With GGA-PBEsol, we obtain for B3 MgSe a Poisson's ratio (Hill) of 0.358, a polycrystalline longitudinal sound velocity of 4.558 km/s, a polycrystalline transverse sound velocity of 2.144 km/s and a θD from elastic constants of 242.0 K.
With r²SCAN, we obtain for rock-salt PbTe (Fm3̄m, cubic) (remark: doubtful) a Poisson's ratio (Hill) of 0.241. In experiments on PbTe (Fm-3m), the Poisson's ratio is 0.27 (cubic, polycrystal, 293 K, isotropic average from single-crystal data).
Calculations on MgO (F-43m) with GGA-PBE yield a Poisson's ratio (Hill) of 0.320, a polycrystalline longitudinal sound velocity of 8.088 km/s, a polycrystalline transverse sound velocity of 4.162 km/s and a θD from elastic constants of 601.4 K. Experiment gives MgO (Fm-3m) a transverse speed of sound of 6.05 km/s (298 K) and a Debye temperature of 945 K (300 K, from elastic constants). Experiment gives MgO (cubic, Fm-3m) a Poisson's ratio of 0.175 (polycrystal, 293 K). Experiment gives MgO (rock salt, Fm-3m) a longitudinal speed of sound of 9.708 km/s (298 K, Hill average from single-crystal constants, ultrasonic pulse).
Calculations on WC (Fm3̄m, cubic) with GGA-PBEsol yield a Poisson's ratio (Hill) of 0.302, a polycrystalline longitudinal sound velocity of 6.310 km/s, a polycrystalline transverse sound velocity of 3.361 km/s and a θD from elastic constants of 514.2 K. In experiments on WC (P-6m2), the longitudinal speed of sound is 6.89 km/s (ultrasonic), the transverse speed of sound is 3980 m/s and the Debye temperature is 621 K (calorimetric, per gram-atom of alloy, low-temperature heat capacity). In experiments on WC (hexagonal, P-6m2), the Poisson's ratio is 0.22.